r²SCAN molecular dynamics gives the recoil ejection of HfCl from the surface of Cl-modified a-HfO2 (O → 2 Cl, 2.5 per nm²), initially bare (19.79 eV recoil along the outward surface normal applied to HfCl as a unit, bridging ligands included, 3 Hf-O, 3 Hf-Cl and 1 Cl-Hf surface bonds, Hf 3.63 Å beneath the topmost atom, 1.19 nm² supercell, T = 0 K, single MD trajectory, fragment taken as the kicked atoms with any ligands carried along, less any that detached) (remark: may be off, as the trajectory didn't conserve energy well; a learned potential made the glass) a kinetic energy of the leaving fragment in the normal direction, t = 410.27 fs of 1.51 eV, a kinetic energy of the leaving fragment in the normal direction, t = 452.27 fs of 1.25 eV and a kinetic energy of the leaving fragment in the normal direction, t = 506.12 fs of 0.92 eV.

PBEsol predicts that the band of the Hf-Cl stretch of Cl bonded to Hf (mixed with the Hf-O stretch of OH bonded to Hf and Sn; one mode per cell) at the reacting site after the step Sn-O-H* + HfCl4 → Sn-O-HfCl3* + HCl (earlier: SnCl4 binds at O-H and loses Cl as HCl, then H2O replaces the grafted group's Cl with OH, releasing HCl (three times)) on SiO2(101) (α-cristobalite, 4.9 single silanols/nm²) (cell covering 1.6 square nanometres) (remark: not checked against measurements; the product may have lower forms; less sure, as it couples to atoms that were held) has an infrared intensity per cell for polarization perpendicular to the surface of 33 km/mol.